## NaCu3S3 (P63/mmc)
r2SCAN, from the optical spectrum results
plasma energy of the free electrons: 3.61 eV

## Cu11CoIn4S16 (P-4m2)
r2SCAN+rVV10, from the optical spectrum results
plasma energy of the free electrons: 1.90 eV